{"formula": "Sr3In2O6", "sg": "I4/mmm, #139", "case": "free holes", "xc": "r2SCAN+SOC", "highest power factor over relaxation time (300 K) [×10¹⁰ W/(m K² s)]": 9.3, "highest power factor over relaxation time (600 K) [×10¹⁰ W/(m K² s)]": 21, "highest power factor over relaxation time (900 K) [×10¹⁰ W/(m K² s)]": 36}
{"formula": "Mg5VO6", "sg": "C2/m, #12", "xc": "r2SCAN+U", "rms displacement along one axis at 298 K (Mg) [Å]": 0.064, "rms displacement along one axis at 298 K (V) [Å]": 0.054, "rms displacement along one axis at 298 K (O) [Å]": 0.063}